Calculated properties

crystal & symmetry & system & theory & remark & result \\
\hline
amorphous oxide with a metal composition of In:Ga:Zn = 1:3:6 & - & Ga atom (bonded to 4 O; 3.12 Å from the defect) at interstitial H (charge -1; as H on metal; nearest metals Zn at 1.6 Å, In at 2.2 Å, Zn at 2.6 Å, Ga at 2.7 Å and Ga at 3.1 Å) & LAK on r2SCAN geometries & such values missed their lab check; a learned potential made the glass; usually not the lowest form at this charge; includes a lasting rearrangement of the glass & ⁷¹Ga quadrupolar coupling constant C_Q -12.5 MHz \\
the aqueous cleavage of the Si-O bond of Si(OH)2F-OSi(OH)3 (a cluster model of SiO2) by F⁻ & - & 1 further explicit water, etchant at 1 mol/L, associative path & ωB97M-V/C-PCM//B3LYP-D4 & this method missed its lab check; with so few waters the separated reactants lie too high, so the etchant seems too reactive & G(reactant complex) − G(separated reactants) at 25 °C -43.3 kJ/mol; relative Gibbs energy of TS1 (Si-F formation, 25 °C, separated reactants taken as zero) -25.2 kJ/mol; free energy of the adduct intermediate relative to the isolated reactants at 25 °C -48.8 kJ/mol; G(TS2) − G(separated reactants) for the Si–O bond-breaking step at 25 °C 17.7 kJ/mol; ΔG of the product complex vs. separated reactants (25 °C) -42.9 kJ/mol \\
N1 Ta1 & P$\bar{6}$m2, #187 & migration of the Cl interstitial, kick-out configuration with Cl in place of N at the energy minimum, transport along the fastest axis [001] & r2SCAN+rVV10 + harmonic transition-state theory on rescaled r2SCAN geometries and vibrations & not checked against measurements; the small cell strains the interstitial, raising its energy; the small cell strains the saddle, raising its energy; a lower path may have been missed; most of the impurity would be trapped at vacancies, so a measured diffusivity would be lower; reaching this path from the most stable site may cost more & log10 of the diffusion coefficient in m²/s at 100 °C -62.4; log10 of the diffusion coefficient in m²/s at 400 °C -37.6; log10 of the diffusion coefficient in m²/s at 800 °C -26.1; effective activation energy of diffusivity, −k$_B$ d(ln D)/d(1/T), at 400 °C 4.11 eV; log₁₀[D₀/(m² s⁻¹)] at 400 °C -6.8 \\
amorphous oxide of In and Zn in the atomic ratio 2:1 & - & O vacancy with one H 3.3 Å away (charge 0; as H on metal; the missing O was bonded to 1 In and 2 Zn; the metals nearest to the vacant site are In at 2.0 Å, In at 2.0 Å, In at 2.6 Å, In at 2.7 Å and In at 3.8 Å) & DFT-HSE06 & not checked against measurements; a learned potential made the glass; it may ionize in a larger cell & E(q) − [E(q+1) + E(q−1)]/2 (positive means charge state q is never stable) 1.28 eV \\
bare Mo(110) & - & Se atom (bonded to 2 H, and to 2 Mo of the surface) of intact adsorbed H2Se, coverage 0.89 per nm² & PBEsol ΔSCF on r2SCAN+rVV10 geometries & its lab check passed, but had no case like this; its calibration, in a metal, may not carry over; at best metastable, as a reacted form is lower & Se 3d5/2 core-level binding energy relative to E$_F$ (calibrated against one experimental peak) 55.92 eV \\
gaseous Te(NH2)(NEtMe) & - & name: amido(ethylmethylamido)tellurium & binary-encounter-Bethe (BEB) theory on G0W0 levels//ωB97X-D3(BJ) & not checked against measurements & electron-impact total ionization cross section (TICS) at 8 eV 0.0235 Å²; electron-impact total ionization cross section (TICS) at 10 eV 0.931 Å²; electron-impact total ionization cross section (TICS) at 12 eV 2.15 Å²; electron-impact total ionization cross section (TICS) at 15 eV 4.47 Å²; electron-impact total ionization cross section (TICS) at 20 eV 8.84 Å²; electron-impact total ionization cross section (TICS) at 30 eV 14.9 Å² \\
substitutional Nb at a site 1.8 Å below the Ir(100) surface & - & - & rev-vdW-DF2 & the real surface reconstructs, unlike this one & Nb height above the topmost atoms of the clean surface -1.74 Å; Nb displacement from the ideal lattice site 0.08 Å; Nb–Ir NN distance 2.63 Å; Bader charge of the niobium atom 1.52 e; largest atomic displacement in the host lattice 0.04 Å \\
bare (111)-oriented aluminum surface & - & ordered monolayer of the phosphonic acid C6H2F5O3P (R-PO(OH)2 → RPO3H* + ½ H2, R = pentafluorophenyl), coverage 4.15 molecules nm⁻², 2 per surface cell & rev-vdW-DF2 & - & number of adsorbate–surface bonds averaged over the molecules 2 per molecule; mean d(O_mol–Al_surf) 1.96 Å \\
Co_5 cluster on monolayer MoTe$_2$ & - & before reaction with the surface & r2SCAN+rVV10 & this method missed its lab check; an atom lies within the surface; rests on an intact structure that is metastable against reacting with the surface; the flat form isn't level & energy of the non-flat (heaped or upright) geometry referenced to the flat-lying geometry -1.12 eV \\
amorphous In-Ga-Zn oxide (In:Ga:Zn = 4:2:3) & - & In atom (bonded to 5 O; to 6 O without the defect; 2.13 Å from the defect) at an O vacancy with one H 3.4 Å away (charge -1; as H on metal; the missing O was bonded to 1 In, 1 Ga and 2 Zn; the metals nearest to the vacant site are In at 1.4 Å, In at 2.1 Å, In at 2.1 Å, Zn at 3.0 Å and Ga at 3.4 Å) & DFT-r2SCAN & such values missed their lab check, which had only other elements; a learned potential made the glass; metals trap two of the electrons, and in HSE06 such forms are almost never as stable as charge +1; the sign means little, as η is near 1 & quadrupole coupling constant C_Q of ¹¹⁵In 255 MHz; asymmetry parameter of the nuclear quadrupole interaction 0.94 \\
densified vitreous SiO$_2$ & - & reaction Si-O + NH3 → Si-NH2 + H-O of one molecule with one Si-O bond, search over bonds of this kind, lowest result & r2SCAN+rVV10 & this method missed its lab check on reaction energies; the glass is a bond-switching model & ΔE$_r$ with respect to the isolated gas molecule and the empty glass host (exothermic if < 0) -0.32 eV \\
gaseous SnCl(NH2)2 & - & name: diamidochlorotin & binary-encounter-Bethe (BEB) theory on G0W0 levels//ωB97X-D3(BJ) & not checked against measurements & electron-impact total ionization cross section (TICS) at 70 eV 13.4 Å²; electron-impact total ionization cross section (TICS) at 100 eV 12.8 Å²; electron-impact total ionization cross section (TICS) at 200 eV 9.85 Å²; electron-impact total ionization cross section (TICS) at 500 eV 5.64 Å²; electron-impact total ionization cross section (TICS) at 1000 eV 3.38 Å² \\
CuAu-ordered GaAlAs$_2$ & - & Re-for-Ga substitution, alloy with ordered site occupancies & DD-RSH-CAM & spin-orbit coupling matters here, and is left out; less sure for a partly filled d or f shell & (0/+1) CTL above the VBM 0.59 eV; (0/+1) CTL below the CBM 1.43 eV; (-1/0) CTL above the VBM 1.80 eV; (-1/0) CTL below the CBM 0.21 eV \\
regular Ge-Ge bond plus H near the GeO$_2$-on-Ge(001) interface & - & distance from interface 1 into the Ge: 1.1 Å & DFT-HSE06 & one site in one model; the passivant doesn't stay bonded at the defect; the defect moves or rebonds away from this site & total spin moment in charge state 0 1 μ_B; nearest-neighbour distance of the H atom (H–O), q = 0 0.968 Å; q$_{IAO}$(H), charge state 0 0.39 e; largest atomic Hirshfeld spin population, on Ge, charge state 0 0.47 μ_B \\
bare, unpassivated (110) InP & - & C atom (bonded to H and 2 C; one of 3 alike) of intact adsorbed pyridine, adsorbed at a surface density of 0.68 × 10¹⁴ per cm² & PBEsol ΔSCF on r2SCAN+rVV10 geometries & not checked against measurements; less sure, as electrons probably drifted into a level that the hole pulls down & C 1s core-level shift relative to C bonded to H and 2 C in gas-phase pyridine, averaged over 3 such atoms -0.51 eV \\
gas-phase ion-pair formation e⁻ + V(O)Et3 → VEt3⁺ (rearranged) + O⁻ + e⁻ & - & - & r2SCAN-D4//ωB97X-D3(BJ) & not checked against measurements & thermodynamic energy threshold E$_{thr}$ at 0 K 11.50 eV \\
amorphous oxide of Ga and Zn in the atomic ratio 1:1 & - & O atom (bonded to 1 Ga and 3 Zn; 3.44 Å from the defect) at an O vacancy (charge 0; the missing O was bonded to 2 Ga and 1 Zn; nearest metals Ga at 1.4 Å, Zn at 1.9 Å, Ga at 2.0 Å, Ga at 3.3 Å and Ga at 3.4 Å) & LAK on r2SCAN geometries & such values missed their lab check; a learned potential made the glass & oxygen-17 quadrupolar coupling C_Q 2.01 MHz \\
reaction Cu(P(CH3)3)(acac)* → Cu(CH3C(O)CHC(CH2)O)(P(CH3)3)* + H* on Cu(111) & - & acac: acetylacetonate & optB88-vdW//rev-vdW-DF2 & the same calculation in rev-vdW-DF2 missed its lab check & activation energy from the adsorbed reactant 1.19 eV; transition-state energy referenced to the vapour-phase reactant -0.82 eV \\
bare α-Al2O3(1-102) & - & etch step *AlCl2 + HCl(g) → *AlCl2-Cl + H (on 1 Cl) (HCl splitting its H-Cl bond; once the site has reacted with 2 HCl), 1.22 nm² cell & rev-vdW-DF2//r2SCAN+rVV10 & not checked against measurements; other bonds change too; the product isn't quite the equation's & ΔE$_{rxn}$ from isolated reactants to product -0.29 eV \\
the aqueous reaction H2O2 + Si(OH)3(SiH2F) → H2O + Si(OH)3(OSiH2F) & - & undissociated molecules at 1 mol/L in pure water, no explicit solvent & PBE0-D3(BJ)/SMD//B3LYP-D4 & checked against only a few measurements & reaction free energy at 25 °C -556.6 kJ/mol \\
Ga1 N1 & - & Al-for-Ga substitution complexed with a Si-for-Ga substitution, charge +1, Cs symmetry, local vibrational mode: the 9th highest of 9 found about its light atoms, in a phonon gap & DFT-r2SCAN & further local modes may be missing & proportion of the vibrational mode's kinetic energy carried by an N neighbour 1.78 Å away from the Si of the defect (3rd greatest share of 3 such neighbours) 0.02; inclination to the c axis of the motion of the aluminum atom in the defect 70 deg \\
Ca segregant at the coincidence interface between Cu(111) and β-Si$_3$N$_4$(0001) & - & interfacial solute density of one atom per 0.50 nm², 9:1 surface cells in coincidence at 0°, Si$_3$N$_4$ side strained by -0.3% and -0.3% & RPBE & the same calculation in r2SCAN missed its lab check; an idealized interface, with no sites tried inside the Si3N4; the conductor would break within itself first; the fracture surfaces are metastable & solute-induced change in the work of separation per solute atom in the Rice-Wang model, solute on the Cu side after fracture (negative = embrittling) -0.57 eV \\
HCl-exposed hydroxylated m-ZrO$_2$($\bar{1}$11) (starting surface 4.5 bridging OH/nm², HCl uptake 0.8 per nm²) & - & 1.33 nm² surface cell & rev-vdW-DF2//r2SCAN+rVV10 & a rebuilt layer, which a real surface needn't reach & shift of the vacuum level from the unmodified surface, relative to the potential deep in the slab 0.23 eV \\
Li/Hf co-doped zinc-blende AlN (12.5% Li and 25% Hf, as fractions of cation sites) & - & zero pressure, one Al$_{30}$Hf$_{12}$Li$_6$N$_{48}$ SQS & r2SCAN+rVV10 & not checked against measurements & lattice parameter a 4.535 Å \\
As vacancy near the interface of pseudomorphic Al$_{0.25}$Ga$_{0.75}$As on GaAs(001) & - & 6.4 Å into the GaAs from interface 1, site bonded to 4 Ga & DFT-r2SCAN & one site in one model; the defect moves or rebonds away from this site; not converged with the cell's size; the same calculation in HSE06 missed its lab check & -1/-3 trap level above the GaAs valence band edge 0.62 eV \\
interfacial N dangling bond backed by three Ga, with F added, in Si$_3$N$_4$ on the polar faces of GaN & - & 1.1 Å into the GaN from its (000$\bar{1}$) nitrogen-face interface with Si$_3$N$_4$ (interface 2) & DFT-r2SCAN & one site in one model; the site was built around H, so may be tight; a lower structure may be missing; the passivant doesn't stay bonded at the defect; the defect moves or rebonds away from this site; its depth differs with its charge; not checked against measurements & passivation reaction energy relative to F$_2$ molecules, with the Fermi level at GaN midgap (negative if exothermic) -2.51 eV; reaction energy for defect + HF → passivated defect + 1/2 H$_2$ (negative if exothermic), Fermi level at midgap of GaN 0.30 eV \\
rutile TiO2 & P42/mnm & Rh on Ti's site, charge +2, spin 3/2, about C2 symmetry, nucleus: O with 1 Rh at 1.82 Å and 2 Ti at 2.19 to 2.20 Å, 1.82 Å from the atom with the most spin, mean of 2 alike & PBEsol on HSE06 geometries & the ground state is unsure & ¹⁷O A$_{iso}$ -5.58 MHz; ¹⁷O anisotropic HFCC A$_{aniso}$ (A∥ = A$_{iso}$ + 2A_aniso) -13.1 MHz; eQV_zz/h at the ¹⁷O nucleus 1.69 MHz; Voronoi spin population of the atom 0.501 electrons \\
β-phase Si$_3$N$_4$(0001) at coverages of 6.0 NH$_2$ nm⁻² and 6.0 NH nm⁻² & - & reaction N-SiHCl2* + N → N-SiCl2* + NH (hydrogen abstraction by a radical; following N-H* + SiHCl3 → N-SiHCl2* + HCl; the grafted Si is bonded to one NH of the surface), 1.50 nm² supercell & HSE06-D3(BJ)//r2SCAN+rVV10 & not checked against measurements; no other adsorption site was searched & reactant adsorption energy (negative if bound) -0.09 eV \\
the reaction Al(C2H5)2(Cp)* → Al(C2H5)2* + (Cp)* on Al-terminated Ni2Al3(10-11) & - & - & RPBE//rev-vdW-DF2 & an adsorbate's ring lies on the surface, and has nearly left its metal; the barrier may be too low, as DFT didn't follow the whole path & activation energy from the adsorbed reactant 0.39 eV \\
hydroxylated monoclinic HfO2(-111), with 2.3 terminal OH and 2.3 bridging OH per nm² & - & band of the bend of CH bonded to two C and Ru (mixed with the C-C stretch of CH bonded to two C and Ru; the highest in wavenumber of 6 such; 2 modes per cell) at the reacting site after the step O-H* + RuCp2 → O-Ru(C5H5)* + CpH, 1.3 nm² cell & r2SCAN+rVV10 & not checked against measurements; the product may have lower forms & I$_{IR}$ per cell (E ⊥ surface) 0.2 km/mol \\
amorphous oxide with a metal composition of In:Ga:Zn = 3:1:2 & - & O atom (bonded to 3 In and 1 Ga; 3.83 Å from the defect) at an O vacancy holding two H (charge 0; as two H on metals; the missing O was bonded to 1 In and 2 Zn; nearest metals Zn at 2.0 Å, In at 2.0 Å, Zn at 2.3 Å, In at 3.2 Å and Ga at 3.5 Å) & DFT-r2SCAN & such values missed their lab check; a learned potential made the glass; the sign means little, as η is near 1 & oxygen-17 quadrupolar coupling C_Q -2.80 MHz; asymmetry parameter of the nuclear quadrupole interaction 0.91 \\
amorphous oxide with a metal composition of In:Ga:Zn = 2:1:3 & - & In atom (bonded to 6 O at 2.07 to 2.49 Å), melt-quench model no. 6, without defects & LAK on r2SCAN geometries & such values missed their lab check, which had only other elements; a learned potential made the glass & quadrupole coupling constant C_Q of ¹¹⁵In -214 MHz \\